First-principles data

RuIr₄ in I4/m, #87 / DFT-LDA / theoretical band gap 0.0 eV
Be₄Si₃GeP₂Sb₂As₄ in P1, #1 / HSE06 hybrid DFT / theoretical band gap 0.7 eV
Ta7NbPb in Imm2 / HSE06 hybrid DFT / theoretical band gap 0.0 eV
Ag2CdO4 in I41/a / HSE06 hybrid DFT / theoretical band gap 2.2 eV
Mn₂Ga₂Se₅ in P3̄m1, #164, sheet, 1L / r2SCAN+SOC (remark: not the ground state) / theoretical band gap 0.0 eV
Sr₂RhGa in R3m, #160, (112̄0) face, film 4.3 angstroms in thickness / GGA-PBEsol / theoretical band gap 0.0 eV
La₂PtSi₂ in C2/m, #12 / HSE06 hybrid DFT / theoretical band gap 0.0 eV
TiSn₂S₂Te₄ in C2/m, #12 / rev-vdW-DF2 / theoretical band gap 0.0 eV
Sn4OF6 in P212121, (010) surface, 10.7 Å film / TASK / theoretical band gap 4.9 eV
Pt₂Ni₅Al₇ in P2/m, #10 / HSE12 / theoretical band gap 0.0 eV
K₂PdS₂, (100) film, around 9 angstroms thick, outermost potassium swapped out for sodium / GGA-PBEsol / theoretical band gap 0.0 eV
IrB in P6̄m2, #187, (112̄0) face, film 4.5 angstroms in thickness / GGA-PBEsol / theoretical band gap 0.0 eV
Sc2C in P-3m1, (11-20) surface, 8.2 Å film / HSEsol / theoretical band gap 0.0 eV
Ta₄Rh₅ in I4/mmm, #139 / HISS / theoretical band gap 0.0 eV
Ta₂Mo in I4/mmm, #139, (110) face, film 11.3 angstroms in thickness / HSE06 hybrid DFT / theoretical band gap 0.0 eV
CoPd in R3̄m, #166, (0001) face, film 8.4 angstroms in thickness / HSE06 hybrid DFT / theoretical band gap 0.0 eV; vs experimental value: bulk Pd0.5Co0.5 (alloy): band gap 0 eV (metallic, no gap)